Simulation summary

lead-tin yellow type I (Pb2SnO4) (P42/mbc), -1.2% (100) biaxial strain / PBEsol0 / theoretical smallest valence-to-conduction band gap at the same k-point 3.903 eV
Mg5Co9Sb7 (P-6) / GGA-PBEsol / heat of formation -0.07 eV/atom